First-principles data

Calculations on N on O's site with added F near the interface of amorphous SiO2 on amorphous InGaZnO4 (model 2) (3.5 Å into the amorphous InGaZnO4 from interface 1) with HSE (remark: one site in one model; the glass itself may hold the carrier; includes a wider rearrangement of the stack; an unsure charge correction; this method missed its lab check) yield a +6/+4 trap level above the valence band edge of amorphous InGaZnO4 of 0.65 eV.

Calculations on a surface Pd atom (bonded to 9 Pd, and to 2 C of the adsorbate; 0.1 Å above the adsorbate-free surface's top heavy atom; one of 2 alike) beside reacted MgCp2 (split into C5H5Mg (on Pd) and C5H5 (on Pd)) on bare Pd(111) surface (coverage 0.95 per nm²) with r2SCAN+rVV10 (remark: other products may be lower) yield a shortest Pd–Pd bond length of 2.75 Å, a maximum Pd–Pd bond length of 2.86 Å, a minimum substrate–adsorbate bond length d(Pd–C) of 2.19 Å and a distance from Pd to its farthest bonded C neighbour in the adsorbate of 2.23 Å.

With harmonic transition-state theory on r2SCAN+rVV10//rev-vdW-DF2, we obtain for the reaction Ru(Me-amd)2(CO)2* → Ru(Me-amd)(CO)2* + Me-amd* on Ru(10-15) precovered with 5.9 Al per nm² (1.69 nm² cell, Me-amd: N,N'-dimethylacetamidinate) (remark: the same calculation in rev-vdW-DF2 missed its lab check on clean surfaces' barriers; DFT didn't follow the whole path; may be too fast, as any rise to the separated fragments isn't counted) a log10 k_f(200 °C) in s⁻¹ of 12.5, a log10 k_f(300 °C) in s⁻¹ of 12.6, a log10 k_f(400 °C) in s⁻¹ of 12.7 and a common logarithm of the reaction probability per molecule striking the surface from the gas at 300 °C of 0.0.

With r²SCAN, we obtain for a Ga atom (bonded to 4 O; 3.61 Å from the defect) at an O vacancy (charge +2; the missing O was bonded to 2 Ga and 1 Zn; nearest metals Ga at 1.6 Å, Ga at 2.4 Å, Zn at 2.8 Å, Ga at 3.4 Å and Ga at 3.6 Å) in amorphous Ga-Zn mixed oxide with a molar Ga-to-Zn ratio of 5:1 (remark: not checked against measurements; a learned potential made the glass; without the cell's charged background, about 0.2 eV higher per unit of positive charge; with the core hole its sign may differ) an initial-state Ga 1s core-level shift (CLS) from the mean Ga binding energy in the defect-free film of -0.24 eV and an initial-state ΔBE(Ga 1s) vs. the same atom without the defect of 0.05 eV.

Calculations on B on Si's site next to interstitial Si in diamond cubic Si (Fd-3m) (net spin 1 μB at charge 0 and 0 μB at charge -1) with DD-r2SCAN (remark: one charge is never the lowest (negative U)) yield a mass-weighted atomic displacement between the relaxed 0 and -1 charge states of 2.10 amu^½ Å and a ΔR_max between charge states 0 and -1 of 0.25 Å.

Calculations on O on P's site next to a vacancy of In in zinc-blende InP (F-43m) (charge -1, spin 1/2, about Cs symmetry, nucleus: P with 3 In at 2.51 to 2.53 Å, 3.98 Å from the atom with the most spin, mean of 2 alike) with DD-PBE0 on HSE06 geometries (remark: the isotropic part lacks core polarization) yield an A_iso(³¹P) of 69.1 MHz and a ³¹P anisotropic hyperfine coupling constant b (A∥ = a + 2b) of 10.1 MHz.

With HSE06 ΔSCF on r2SCAN+rVV10 geometries, we obtain for a surface Ge atom (bonded to H and 3 Ge; 1.6 Å below the adsorbate-free surface's top heavy atom) beside reacted SiH2I2 (split into H3IO2Si (with H2O2 from the slab, with no bond to the surface), H (on Ge) and I (on Ge)) on OH/H-terminated Ge(100)-(2×1) (one of each per dimer, all OH on the same side of the dimer row) (coverage 0.78 per nm²) (remark: its lab check passed, but had no case like this; a 3p hole stands in for the 3d one; other products may be lower) a BE(Ge 3d5/2) relative to E_vac of the surface prior to adsorption (single-line experimental calibration) of 34.03 eV and a ΔBE(Ge 3d5/2) vs. the substrate peak of 0.08 eV.

Calculations on manganese substituting for gallium next to arsenic substituting for nitrogen in wurtzite gallium nitride (P63mc, no. 186) (charge -1, spin 5/2, about C3v symmetry, nucleus: As with 3 Ga at 2.25 Å and 1 Mn at 2.35 Å, part of the defect, 2.35 Å from the atom with the most spin) with PBEsol on HSE06 geometries yield a ⁷⁵As NQCC of -32.1 MHz and a Voronoi atomic spin population ρ of 0.078 electrons.